First-principles data

SrCu in P63/mmc
functional: r2SCAN+rVV10
average vibrational frequency of the strontium atoms: 93 cm^-1
average vibrational frequency of the copper atoms: 126 cm^-1

Mn4RhS8 in No. 12
functional: r²SCAN
vib. free energy (50 K): 42 meV per atom
vib. free energy (100 K): 40 meV per atom
vib. free energy (200 K): 27 meV per atom
vib. free energy (298 K): 5 meV per atom
vib. free energy (600 K): -105 meV per atom
vib. free energy (1000 K): -310 meV per atom

Ca4P2O in No. 139, electron transport
functional: r2SCAN+SOC
(S²σ/τ)_max at T = 300 K: 2.9 ×10¹⁰ W/(m K² s)
(S²σ/τ)_max at T = 600 K: 7.9 ×10¹⁰ W/(m K² s)
(S²σ/τ)_max at T = 900 K: 14 ×10¹⁰ W/(m K² s)

AgGaSeS in Cc
functional: r²SCAN
remark: signs depend on the cell's orientation
second harmonic generation (SHG) coefficient d31: -27.6 pm/V
second harmonic generation (SHG) coefficient d32: 25.1 pm/V
second harmonic generation (SHG) coefficient d13: -8.72 pm/V
second harmonic generation (SHG) coefficient d12: -2.81 pm/V
second harmonic generation (SHG) coefficient d11: 2.60 pm/V
second harmonic generation (SHG) coefficient d33: -0.66 pm/V